Calculated properties

PbZnF₆ [R3̄, no. 148]
functional: HSE06
calculated band gap: 4.09 eV

LaMgSi [P4/nmm, no. 129]
functional: r²SCAN
largest site-resolved magnetic moment: 0.29 μ_B
net magnetization: 0.13 T
abs(P(EF)): 3 %
energy gain of the FM state over the most stable alternative spin configuration: 18 meV per magnetic atom

HgTh(AsO₄)₂ [I4̄, no. 82]
functional: r2SCAN+rVV10
maximum eigenvalue of the hole effective-mass tensor: 4.40 m₀
energy separation between the highest and second-highest valence bands at the VBM k-point: 0.29 eV
closest approach in energy of the next band to the lowest conduction band in the vicinity of the CBM: 2.79 eV
minimum energy spacing between the highest and second-highest valence bands near the band edge: 0.00 eV

BeCN₂ [Pbcm, no. 57], (001) surface plane
functional: r2SCAN+rVV10
E_surf: 0.21 J/m^2

SrLaAsSe [P4/mmm, no. 123]
functional: r2SCAN+rVV10
crystal density: 5.30 g cm⁻³
signed distance to the hull of all other phases (positive above): 46 meV/atom
atomisation energy per atom: 5.05 eV per atom

Sc2O2Se [P-3m1]
functional: an optimally tuned hybrid with spin-orbit coupling
calculated band gap: 2.47 eV

CsAu₂Sn₂ [P3̄m1, no. 164]
functional: r²SCAN
net magnetization: 0.00 Bohr magnetons per atom

Sr₂RhTaO₆ [P2₁/c, no. 14], hydrogen in an interstitial position
functional: the study of a defect (r2SCAN+rVV10, against HSE06's band edges, with one trapped carrier's self-interaction removed)
defect formation energy at mid-gap under the most favorable growth conditions: 1.51 eV